appearance of I⁺ from gaseous SiH3I under electron impact (co-products: SiH3 + 2 e⁻); B2GP-PLYP-D3(BJ)//ωB97X-D3(BJ) (remark: not checked against measurements); thermodynamic threshold energy at 0 K: 13.37 eV